First-principles data

* gaseous NEt3⁺, doublet, cation of: triethylamine: ωB97X-D3(BJ) zero point energy (ZPE) 5.646 eV
* sapphire (alumina), $\mathrm{O_{i}}$–$\mathrm{O_{i}}$ complex, charge +2, spin 1, about C1 symmetry, nucleus: Al with 6 O at 1.83 to 2.00 Å, 1.86 Å from the atom with the most spin: DD-PBE0 on HSE06 geometries quadrupole coupling constant C$_Q$(²⁷Al) -2.83 MHz, site spin magnetisation (Voronoi-cell integration) -0.006 electrons
* Ge + Cd system (two neutral atoms in free space), lowest electronic state found: scalar-relativistic r2SCAN (remark: the basis may hold a barely bound electron too tightly) ε$_{HOMO}$(R = 0.35 Å) -0.60 eV
* the reaction CH3CH(CH3)NH* → CH3CH(CH3)N* + H* on Si-terminated NiSi2(111): RPBE//rev-vdW-DF2 (remark: not checked against measurements) surface reaction energy ΔE, each adsorbate in its own cell 1.20 eV
* ZrCp(NMe2)3 adsorbed on β-Si3N4(0001) with 6.0 NH2 and 6.0 NH per nm², coverage 0.67 per nm², intact: r2SCAN+rVV10 (remark: not checked against measurements) binding energy to the surface (negative if bound) -0.93 eV
* beta-gallium oxide, $\mathrm{Au_{Ga}}$ center, in its lowest form at each charge: DD-r2SCAN (remark: not checked against measurements) E(1+/0) - E$_{VBM}$ 2.67 eV, rate of change with pressure of E$_T$ − E$_V$ for the (+1/0) level 17 meV/GPa, pressure coefficient of E$_C$ − ε(+1/0) 28 meV/GPa
* surface-hydroxylated m-ZrO$_2$(-111) (4.5 OH_br/nm²), C atom (in C7H12HfNO; bonded to 3 H and N; one of 2 alike) of the adsorbed product of the step O-Hf(C5H5)(NMe2)2* + H2O → O-Hf(C5H5)(NMe2)(OH)* + HNMe2 (earlier: HfCp(NMe2)3 binds at O-H and loses NMe2 as HNMe2), coverage 0.75 per nm²: PBEsol ΔSCF on r2SCAN+rVV10 geometries (remark: its lab check passed, but had no case like this; the product may have lower forms) E$_B$(C 1s) (adsorbate-free surface E$_{vac}$ = 0, calibrated to one experimental line) 290.16 eV
* ion-pair process e⁻ + Mo(CO)(N2) → [Mo(N2)]⁻ + [CO]⁺ + e⁻ (gas phase): ωB97M-V//ωB97X-D3(BJ) (remark: not checked against measurements; a ground state's spin is unsure) thermodynamic threshold (T = 0 K) 14.52 eV
* an isolated pair of neutral P and Mo atoms, lowest electronic state found, spin-unrestricted: scalar-relativistic r2SCAN S² expectation value at an internuclear distance of 0.5 Å 0.75, S² expectation value at an internuclear distance of 0.6 Å 0.76, S² expectation value at an internuclear distance of 0.7 Å 0.75, S² expectation value at an internuclear distance of 0.8 Å 0.76, S² expectation value at an internuclear distance of 0.9 Å 0.76, S² expectation value at an internuclear distance of 1 Å 0.76
* H-free a-SiO_xC_y with 9 at.% C (cell composition Si$_{42}$C$_{10}$O$_{64}$), one H2O molecule, at one cell's bottleneck, in a ring of 9 Si and 9 O atoms, centred 2.36 Å from the nearest atom of the undisturbed glass, closest contact H to O 1.71 Å, at the transition state: r2SCAN+rVV10 (remark: the glass is a bond-switching model; for the intact gas, which may also react with the glass) q$_{Bader}$(molecule) -0.03 e, bond length (maximum over the molecule's bonds) 0.965 angstrom, largest shift in position of a host atom 0.28 angstrom, glass deformation energy E$_{def}$ 0.18 eV
* Cl substituting for one Mo atom at a depth of 1.7 Å in Si-terminated hexagonal MoSi$_2$(10-11), Cl relaxes off the site: RPBE on rescaled rev-vdW-DF2 geometries (remark: the same calculation in rev-vdW-DF2 missed its lab check on pure metals; a host atom moved far off its site; metastable, as a structure with a displaced host atom lies lower; reference state: a host atom moved far off its site) solute segregation energy (zero at the corresponding site 4.6 Å deep, negative where this site is more stable) -3.66 eV
* rhombohedral indium gallium zinc oxide (#160), $\mathrm{Sn_{Ga}}$ center, ordered model, charge +1, no free-carrier scattering, 1e20 defects/cm³: HSE06 (partly with r2SCAN force constants) + T-matrix and Boltzmann transport (remark: the same calculation in r2SCAN missed its lab check on dopants that give free carriers; the defect's scattering is probably a little low; the real, disordered material conducts heat much less well) mode-averaged phonon-defect scattering rate at ν = 0.5 THz 0.0052 ns⁻¹, mode-averaged phonon-defect scattering rate at ν = 1 THz 0.089 ns⁻¹, mode-averaged phonon-defect scattering rate at ν = 1.5 THz 0.53 ns⁻¹, mode-averaged phonon-defect scattering rate at ν = 2 THz 2.0 ns⁻¹, mode-averaged phonon-defect scattering rate at ν = 3 THz 23 ns⁻¹, mode-averaged phonon-defect scattering rate at ν = 4 THz 27 ns⁻¹
* monolayer NbOCl$_2$ in the NbOI$_2$ structure, at +2% biaxial strain, in a form with no polar shift, on the polar form's lattice: r2SCAN+rVV10 (remark: not checked against measurements) E$_{tot}$ − E$_{tot}$(polar) 155.67 meV per 8-atom cell
* baddeleyite-type hafnium oxide, $\mathrm{N_{i}}$–$\mathrm{H_{i}}$ complex, net spin 1 μB at charge -1 and 0 μB at charge -2, in a metastable form at charge -2: r2SCAN meta-GGA (remark: one charge is never the lowest (negative U); the same atoms are lower as another defect; such barriers missed their lab check, and real ones can be far lower) classical e⁻ capture barrier (CCD curve crossing, q$_{initial}$ = -1) 0.11 eV, electron capture barrier from Marcus theory (initial charge state -1) 0.14 eV
* gas-phase ligand exchange between WCl$_6$ and SiH$_2$I$_2$ to form WCl$_5$I and SiH$_2$ClI: CCSD(T)//ωB97X-D3(BJ) (remark: not checked against measurements) enthalpy change from reactants to products at 298 K -9.6 kJ/mol
* Ag + Re system (two neutral atoms in free space), lowest electronic state found, head-on collision, by centre-of-mass energy: scalar-relativistic MP2 (remark: not checked against measurements; lacks spin-orbit coupling, which matters here) minimum internuclear distance at a collision energy of 1 eV 2.113 angstrom, minimum internuclear distance at a collision energy of 3 eV 1.974 angstrom, minimum internuclear distance at a collision energy of 10 eV 1.746 angstrom, minimum internuclear distance at a collision energy of 30 eV 1.486 angstrom, minimum internuclear distance at a collision energy of 100 eV 1.206 angstrom